Calculated properties

formula; symmetry; theory; result
ordered MgSe0.5Te0.5; P4/mmm, no. 123; N12; elastic Debye temperature 329.6 K
V4AgCuC2; P-6m2, no. 187; GGA-PBEsol; volume 11.7 Å³/atom